Computed values

When LiInPb2O6 [P-31m] (on the lattice of LiGaPb2O6) is calculated with r2SCAN, the mean distance to the nearest neighbour is 2.080 Å and the mean distance from the In site to its 6 nearest neighbours is 2.124 Å. When Cu4ScInAl2S4Se4 [C2] (+2% biaxial strain in the (100) plane, other dimensions held) is calculated with r2SCAN, the mean distance to the nearest neighbour is 2.365 Å, the shortest distance from Al to its first shell of neighbours is 2.302 Å and the longest distance from Al to its first shell of neighbours is 2.421 Å. We ran r2SCAN on LuNiZn4 [F-43m] (on the lattice of LuRuZn4) and found that its mean distance to the nearest neighbour is 2.641 Å and its mean distance from the Ni site to its 16 nearest neighbours is 2.974 Å. We ran r2SCAN on hexagonal CaAuBi [P6₃mc, #186] (biaxially strained by +3% in the (0001) plane, cell otherwise fixed) and found that its mean distance to the nearest neighbour is 3.039 Å, its shortest distance from Au to its first shell of neighbours is 2.992 Å and its longest distance from Au to its first shell of neighbours is 3.132 Å.